- ordered Mo0.5W0.5S2 (#187), +1% equibiaxial strain in (0001): PET-OMat-S+D3(BJ) (machine-learned potential) wavenumber of the lowest-lying optical phonon at the Brillouin zone centre (negative if imaginary) 25.74 cm-1
- Hf-Zn compound HfZn3 (#221): DFT (LDA) wavenumber of the lowest-lying optical phonon at the Brillouin zone centre (negative if imaginary) 118.0 cm-1
- Ge11Si (#8): DFT-PBEsol wavenumber of the lowest-lying optical phonon at the Brillouin zone centre (negative if imaginary) 56.80 cm-1
- SnSiGe (#8), +1.6% (100) biaxial strain, out-of-plane dimension fixed: GFN1-xTB (tight binding) wavenumber of the lowest-lying optical phonon at the Brillouin zone centre (negative if imaginary) 50.20 cm-1
- copper aluminum telluride (CuAlTe2) (#156), at p = 2 GPa: MACE-MPA-0 (machine-learned potential) wavenumber of the lowest-lying optical phonon at the Brillouin zone centre (negative if imaginary) 37.25 cm-1
- Ga2CS (R3m), +1% uniaxial strain along [0001]: DFT-PBEsol wavenumber of the lowest-lying optical phonon at the Brillouin zone centre (negative if imaginary) 98.95 cm-1
- Pd-Au-Sn compound PdAuSn8 (#21): DFT-PBE wavenumber of the lowest-lying optical phonon at the Brillouin zone centre (negative if imaginary) 35.49 cm-1
- Ga2AlNAs2 (#156): DFT (r2SCAN) wavenumber of the lowest-lying optical phonon at the Brillouin zone centre (negative if imaginary) 58.96 cm-1
- Pt-Pd-Ni compound Pt3Pd2Ni2 (#160): MACE-MPA-0 (machine-learned potential) wavenumber of the lowest-lying optical phonon at the Brillouin zone centre (negative if imaginary) 35.66 cm-1
- Cu2CdSiO4 (#164): MACE-MPA-0 (machine-learned potential) wavenumber of the lowest-lying optical phonon at the Brillouin zone centre (negative if imaginary) 48.52 cm-1
- scandium indium aluminum oxide (ScInAl2O6) (#146), +2% (11-20) biaxial strain, out-of-plane dimension fixed: MACE-MPA-0 (machine-learned potential) wavenumber of the lowest-lying optical phonon at the Brillouin zone centre (negative if imaginary) 161.6 cm-1
- Zn2STe (R3m): DFT-PBEsol wavenumber of the lowest-lying optical phonon at the Brillouin zone centre (negative if imaginary) 48.76 cm-1
- Sn2Zn2Se3Te (#47): PET-OMat-S (machine-learned potential) wavenumber of the lowest-lying optical phonon at the Brillouin zone centre (negative if imaginary) -86.97 cm-1
- Te8Se (#5): DFT (LDA) wavenumber of the lowest-lying optical phonon at the Brillouin zone centre (negative if imaginary) 34.99 cm-1
- 2H-WS2 (#194), +3% (0001) biaxial strain, out-of-plane dimension fixed: r2SCAN+rVV10 wavenumber of the lowest-lying optical phonon at the Brillouin zone centre (negative if imaginary) 22.01 cm-1
- ordered Sc0.5In0.5N (#166): MACE-MPA-0 (machine-learned potential) wavenumber of the lowest-lying optical phonon at the Brillouin zone centre (negative if imaginary) 93.12 cm-1